Within PET-OMat-S (machine-learned potential), neutral antisite Zr on the Ge sublattice (Zr<sub>Ge</sub>) (site 1 of 3) in trigonal Ge<sub>6</sub>Ni<sub>6</sub>Zr (P-31m) (39-atom host supercell, chemical potentials taken from the elemental phases) is found to have a formation energy of 0.55 eV.